Simulation summary

ScOF (space group Pnma), N substituting for O, 1 in 16 by r2SCAN => substitution energy 5.9 eV
CuAu-type NiPt, Zn substitutional on Ni (ZnNi), 1 in 16 by r2SCAN => substitution energy -0.9 eV
ScBiO4 (space group Cmmm), Hf substitutional on Sc (HfSc), 1 in 4 by SG4 => substitution energy -1.6 eV
BaTlAs (space group P3m1), Pt substitutional on Tl (PtTl), 1 in 9 by r2SCAN+D3(BJ) (remark: doubtful: it includes the strain energy of another functional's geometry) => substitution energy 0.3 eV
LaNi2Al5 (space group Immm), Cu substitutional on Ni (CuNi), 1 in 8 by r2SCAN+rVV10 (remark: doubtful: it includes the strain energy of another functional's geometry) => substitution energy 0.8 eV
Heusler Co2MnGa (space group Fm-3m), Zn substituting for Mn, 1 in 8 by PBEsol => substitution energy 0.4 eV
CdZn6S7 (space group R3m), Hg substitutional on Zn (HgZn) (site 2 of 6), 1 in 18 by r2SCAN+D4 => substitution energy 1.6 eV
MgSc3N (space group P1), As substitutional on N (AsN) (site 2 of 2), 1 in 6 by PBEsol => substitution energy 2.9 eV
Hf3S5Te (space group P3m1), Bi substitutional on Te (BiTe), 1 in 4 by rVV10 => substitution energy 1.2 eV
Gd3TaO7 (space group C2221), F substitutional on O (FO) (site 3 of 5), 1 in 28 by r2SCAN => substitution energy 0.6 eV
Zn2Mo3O8 (space group P63mc), Si substitutional on O (SiO) (next to 2 Mo and 1 Zn), 1 in 16 by r2SCAN+D3(BJ) (remark: doubtful: the reference from which the result counts may be unsound) => substitution energy 3.8 eV
bixbyite In2O3 (space group Ia-3), Bi substituting for In (site 1 of 2), 1 in 16 by PBEsol => substitution energy 1.4 eV
Rb4HfTe4 (space group I-42m), S substitutional on Te (STe), 1 in 16 by r2SCAN => substitution energy -0.7 eV
HfNbMn2 (space group P4/mmm), W substitutional on Nb (WNb), 1 in 8 by r2SCAN => substitution energy 0.1 eV
FeRh2Pt9 (space group P4/mmm), Zn substitutional on Fe (ZnFe), 1 in 4 by r2SCAN => substitution energy -0.3 eV
Y2Pt9Sb (space group P4/mmm), Lu substituting for Y, 1 in 4 by r2SCAN+SOC => substitution energy -0.3 eV
LaPdZn11 (space group P-1), Hg substitutional on Zn (HgZn) (next to 1 Pd and 9 Zn), 1 in 22 by r2SCAN => substitution energy 0.4 eV
Rh2Pd (space group I4/mmm), Cu substituting for Rh, 1 in 18 by AM05 (remark: doubtful: it includes the strain energy of another functional's geometry) => substitution energy 0.2 eV
GeS2 (space group I-42d), Si substituting for S, 1 in 20 by LDA (remark: doubtful: it includes the strain energy of another functional's geometry) => substitution energy 2.0 eV
Zn3Ga2Ge3N8 (space group P-4), P substituting for N (next to 1 Ga, 2 Ge and 1 Zn), 1 in 16 by r2SCAN+rVV10 (remark: doubtful: it includes the strain energy of another functional's geometry) => substitution energy 2.1 eV
ScAg3As2O8 (space group C2/m), N substitutional on O (NO) (site 1 of 3), 1 in 16 by LDA (remark: doubtful: it includes the strain energy of another functional's geometry) => substitution energy 4.2 eV
InFeF3 (space group Pm-3m), Pb substitutional on In (PbIn), 1 in 8 by r2SCAN (remark: doubtful: the cells may be in different spin or electronic states, so their differences needn't come from the stated change) => substitution energy 0.0 eV
Ag3Cu3Al (space group R3m), Pd substitutional on Ag (PdAg) (site 3 of 3), 1 in 12 by PBEsol => substitution energy -0.5 eV
Sr4PSe2 (space group P21/m), Sb substitutional on P (SbP), 1 in 4 by PET-MAD-S 1.6 (machine-learned potential) => substitution energy -0.2 eV
fergusonite YVO4, Nb substitutional on Y (Nb(Y)), 1 in 4 by r2SCAN => substitution energy 4.3 eV
β-PdCu, Si substitutional on Pd (SiPd), 1 in 16 by r2SCAN => substitution energy -0.5 eV
Nb5W2Mo5 (space group C2/m), vanadium substitutional on Nb (next to 6 Mo, 6 Nb and 2 W), 1 in 15 by PET-OMAD-S (machine-learned potential) => substitution energy 0.1 eV
δ-Al3Ni2 (space group P-3m1), Pb substitutional on Al (PbAl) (11-fold site), 1 in 18 by r2SCAN+SOC => substitution energy 1.8 eV
TeO3 (space group P6322), V substituting for Te, 1 in 12 by HSE06 (remark: doubtful: it includes the strain energy of another functional's geometry) => substitution energy -2.3 eV
RbH2OF (space group Pnma), Br substitutional on F (BrF), 1 in 8 by vdW-DF3-opt1 (remark: doubtful: it includes the strain energy of another functional's geometry) => substitution energy 2.6 eV
τ-MnAl, Ta substitutional on Mn (TaMn), 1 in 16 by MACE-MPA-0 (machine-learned potential) (remark: doubtful: it relaxed to a cell whose proportions differ from the given one's by over 8%) => substitution energy 0.8 eV
Na3Mn2SbO6 (space group C2/m), Pb substitutional on Mn (PbMn), 1 in 6 by r2SCAN+rVV10 => substitution energy 3.1 eV